Pt3S2Se2Te2 (space group P3m1), +3% uniaxial strain along [11-20] / r2SCAN+rVV10 / lattice parameter a: 3.795 Å / c-axis lattice parameter: 15.20 Å / density ρ: 9.146 g/cm^3 / mean nearest-neighbor separation: 2.523 Å / distance from tellurium to the closest atom in its first coordination shell: 2.609 Å / distance from Te to its farthest first-shell neighbor: 2.641 Å
AuBr₂I₃K₂ (space group P1̄, No. 2) / r²SCAN / lattice parameter a: 6.698 Å / length of lattice vector b: 7.174 Å / c-axis lattice parameter: 7.665 Å / density ρ: 4.368 g/cm^3 / mean nearest-neighbor separation: 2.895 Å
MgPb3TeS2Se (space group P1) / HSE / lattice parameter a: 7.474 Å / length of lattice vector b: 8.472 Å / c-axis lattice parameter: 8.586 Å / density ρ: 6.857 g/cm^3 / mean nearest-neighbor separation: 2.752 Å / distance from tellurium to the closest atom in its first coordination shell: 2.887 Å
CoNi3Cu2 (space group P3m1) / GGA-PBEsol / lattice parameter a: 2.466 Å / c-axis lattice parameter: 12.15 Å / density ρ: 9.397 g/cm^3 / mean nearest-neighbor separation: 2.449 Å